formula & space group & functional & remark & mixing energy relative to HfS and ZrS in the P-6m2 structure [meV atom⁻¹] \\
\hline
hafnium zirconium sulfide (Hf$_{2}$ZrS$_{3}$) & R32 & optB88-vdW & doubtful: it includes the strain energy of another functional's geometry & -8.529 \\